First-principles data

Within HSE06 on r²SCAN+rVV10 geometries, the polar o-phase of HfO<sub>2</sub> (Pca2₁) ((111) film at -2% biaxial strain, uniform polarization reversal with the polar and spacer layers swapping roles) (remark: not checked against measurements) is found to have a switching barrier of 54.7 meV per formula unit.
An O atom (bonded to 3 In and 1 Zn at 2.02 to 2.34 Å) in InGaZnO<sub>4</sub> with an amorphous structure (defect-free, quenched sample 8) was studied in r2SCAN meta-GGA (remark: such values missed their lab check; a learned potential made the glass), where its quadrupole coupling C_Q of ¹⁷O equals -1.91 MHz and its field-gradient asymmetry η equals 0.48.
An In atom (bonded to 6 O; 3.50 Å from the defect) at an O vacancy holding one H (charge +1; as H on metal; the missing O was bonded to 1 In, 1 Ga and 2 Zn; nearest metals In at 1.9 Å, Zn at 2.0 Å, Zn at 2.1 Å, Ga at 2.2 Å and Ga at 3.6 Å) in a-InGaZnO (In:Ga:Zn = 2:1:1) was studied in r2SCAN meta-GGA (remark: not checked against measurements; a learned potential made the glass; without the cell's charged background, about 0.2 eV higher per unit of positive charge; with the core hole its sign may differ), where its initial-state In 1s binding-energy shift (relative to its element's mean in the defect-free film) equals 0.17 eV and its initial-state In 1s binding-energy shift (relative to the same atom without the defect) equals -0.04 eV.
Within ωB97M-V//PBE0-D3(BJ), the gas-phase reaction Rh(cod)Cp → Rh(cyclo[CH2CH2CHCHCH2CHCHCH]) + CpH (cod: 1,5-cyclooctadiene) (remark: not checked against measurements; a ground state's spin is unsure) is found to have a reaction enthalpy at 298 K of 370.8 kJ/mol.
Within r²SCAN+rVV10, the reaction O-H* + (O)2AlCl* → (O)3Al* + HCl (later ligand exchange; following O-H* + AlCl3 → O-AlCl2* + HCl and then O-H* + O-AlCl2* → (O)2AlCl* + HCl; the grafted Al is bonded to two O and one OH of the surface) on hydroxylated (0001) surface of α-Al<sub>2</sub>O<sub>3</sub> with a bridging OH density of 15.3 nm⁻² (1.37 nm² cell) (remark: not checked against measurements) is found to have a reaction energy (to the separated products) of 2.16 eV.
Within r2SCAN meta-GGA, tin substituting for zirconium (Sn<sub>Zr</sub>) in monoclinic zirconium dioxide (space group P2<sub>1</sub>/c) (neutral) is found to have an on-site force constant of Sn (softest direction) of 18.8 eV/Å², an on-site force constant of Sn (intermediate direction) of 23.6 eV/Å² and an on-site force constant of Sn (stiffest direction) of 24.5 eV/Å².
C<sub>2</sub>H<sub>6</sub> on defective single-layer MoS<sub>2</sub> (unsupported), with 1 in 16 S sites of the top S layer vacant (coverage 0.72 per nm², intact) was studied in RPBE-D3//r²SCAN+rVV10 (remark: not checked against measurements), where its adsorption energy (negative if bound) equals -0.29 eV.
An oxygen monovacancy neighboring magnesium substituting for silicon (V<sub>O</sub>–Mg<sub>Si</sub>) in α-quartz silicon dioxide (charge 0, atom: Mg with 3 O at 1.82 to 1.84 Å, part of the defect) was studied in r²SCAN ΔSCF (remark: such values missed their lab check, which had only other elements; the frozen core may make Mg's shifts 10 to 20% too large), where its final-state (screening) part of the Mg 2p shift (relative to Mg on Si's site at charge -2) equals 0.17 eV.
An O atom (bonded to 3 In and 1 Zn at 2.05 to 2.18 Å) in a-InGaZnO (In:Ga:Zn = 5:1:6) (defect-free, quenched sample 1) was studied in HSE06 on r²SCAN geometries (remark: such values missed their lab check; a learned potential made the glass), where its quadrupole coupling C_Q of ¹⁷O equals -1.87 MHz.
Within r²SCAN ΔSCF on r²SCAN+rVV10 geometries, a C atom (in C4CoO4; bonded to O and Co; C-O 1.14 Å, C-Co 1.78 Å; one of 4 alike) of reacted Co2(CO)8 (split into 2 × C4CoO4 (on Co and Si)) on pristine CoSi<sub>2</sub>(111) terminated by a complete Si–Co–Si triple layer (coverage 0.91 per nm²) (remark: its lab check passed, but had no case like this; other products may be lower) is found to have a core-level C 1s binding energy (from the Fermi level, calibrated to one measured line) of 286.63 eV.
Within scalar-relativistic CCSD(T), a two-atom system of uncharged Li and Cs in free space (lowest electronic state found, relative to the separate atoms) (remark: not checked against measurements) is found to have an interaction energy (0.8 Å apart) of 100.8 eV, an interaction energy (0.9 Å apart) of 68.82 eV, an interaction energy (1 Å apart) of 48.59 eV, an interaction energy (1.1 Å apart) of 34.96 eV, an interaction energy (1.2 Å apart) of 25.31 eV and an interaction energy (1.3 Å apart) of 18.32 eV.
Migration of the chlorine interstitial in ditantalum nitride (Ta<sub>2</sub>N) (space group P-31m) (at rest Cl takes a site of N and pushes that atom out) was studied in RPBE on rescaled r²SCAN geometries (remark: not checked against measurements; the lowest interstitial has a host atom off its site, which may take a high barrier to reach; the small cell strains the saddle, raising its energy; reaching this path from the most stable site may cost more), where its migration barrier for diffusion in three dimensions (without zero-point energy) equals 1.79 eV and its migration barrier for diffusion in three dimensions (with zero-point energy from r2SCAN) equals 1.78 eV.
Within r2SCAN meta-GGA, an unsupported Ø 0.64 nm nanowire with [0001] axial orientation, made of ruthenium metal (Ru) (space group P6<sub>3</sub>/mmc) (10 atoms per repeat) (remark: magnetic here, unlike the bulk, perhaps spuriously) is found to have a mean change in bond length on relaxing from the ideal cut of -3.0 % and a largest distance between nuclei across the wire of 5.5 Å.
The reaction [S]* + HfCpCl3 → Cl* + [S]Hf(C5H5)Cl2* (HfCpCl3 = trichloro(cyclopentadienyl)hafnium) at a full inhibitor layer of butanethiol (bound by BuSH → C4H9* + S* + ½ H2; 2.7 per nm²) on bare (110) face of tungsten (1.48 nm² cell) was studied in optB88-vdW//r²SCAN+rVV10 (remark: not checked against measurements), where its reaction energy (from the separated reactants to the adsorbed products) equals -0.50 eV.
the Cl⁻ + Be channel in DEA to gaseous BeCl was studied in PBE0-D3(BJ)//ωB97X-D3(BJ) (remark: not checked against measurements), where its thermochemical threshold energy at 0 K equals 0.63 eV.
A surface Ru atom (bonded to 6 Al and 4 Ru, and to C of the adsorbate; 0.1 Å above the adsorbate-free surface's top heavy atom) beside reacted GaMe3 (split into CH3Ga (on Ru), CH3 (on Ru) and CH3 (on Al and Ru)) on pristine RuAl (110) facet (coverage 1.00 per nm²) was studied in r²SCAN+rVV10 (remark: other products may be lower), where its shortest bond length Ru-Al equals 2.54 Å, its longest bond length Ru-Al equals 2.65 Å, its shortest bond length Ru-Ru equals 2.91 Å, its longest bond length Ru-Ru equals 3.03 Å and its bond length Ru-C (to the adsorbate) equals 2.27 Å.